Computed values

When Al(CH₃) overlayer on Ru(0001) (supercell area of 1.02 nm²) is calculated with r²SCAN+rVV10//rev-vdW-DF2 (remark: not checked against measurements; lies above a mixture of thinner and denser layers in rev-vdW-DF2), the average formation energy per adsorbed species at 2.9 per square nanometre, referred to solid aluminum and the gases CH₄ and H₂ is -1.23 eV and the average formation energy per adsorbed species at 3.9 per square nanometre, referred to solid aluminum and the gases CH₄ and H₂ is -1.31 eV. When an adlayer of NH on Rh(111) (1.01 nm² cell) is calculated with RPBE//rev-vdW-DF2, the mean formation energy per adsorbate at 15.9 per nm², against NH₃(g) and H₂(g) is 1.55 eV.